Calculated properties

Formula, Space group, Functional, Remark, Result
orthorhombic Ga₂PN, Pmc2₁, GAM, -, calculated min. direct gap 0.610 eV
orthorhombic Mn₅Co₆Cd, Cmmm, GGA-PBEsol, doubtful, electronic density of states near the Fermi level (within about 0.4 eV) 0.887 states/eV per atom